Calculated properties

When BaSrInRh3O8 [R3m] is calculated with DFT (LDA) (remark: doubtful: it includes the strain energy of another functional's geometry), the energy of mixing from Sr2InRh3O8 and Ba2InRh3O8 in the R3m structure is 11.13 meV/atom.